Simulation summary

the first intermediate in the aqueous cleavage of the B-O bond of BF2-OSi(OH)3 (a cluster model of borosilicate glass) by F⁻, 3 further explicit waters, etchant at 1 mol/L, associative path; at this point: adduct / B3LYP-D4/C-PCM / boron–oxygen separation along the bond to the leaving group 1.427 angstrom
second transition state in the aqueous cleavage of the B-O bond of B(OH)2-OSi(OH)3 (a cluster model of borosilicate glass) by H3PO4, 2 further explicit waters, etchant at 1 mol/L, associative path; at this point: H transfer / B3LYP-D4/C-PCM / boron–oxygen separation along the bond to the leaving group 1.539 angstrom / magnitude of the imaginary wavenumber 450 cm-1
first transition state in the aqueous cleavage of the B-O bond of B(OH)F-OSi(OH)3 (a cluster model of borosilicate glass) by acid hydrolysis with H3O⁺, 3 further explicit waters, etchant at 1 mol/L, associative path; at this point: B-O forms / B3LYP-D4/C-PCM / boron–oxygen separation along the bond to the leaving group 1.371 angstrom / magnitude of the imaginary wavenumber 223 cm-1 / forming B–O bond distance 2.003 angstrom / ∠(incoming group···central atom–leaving group) 99 °
gaseous B(OH2)⁺, singlet, cation of: aquaboron / ωB97X-D3(BJ) / distance between the boron and oxygen atoms 1.501 angstrom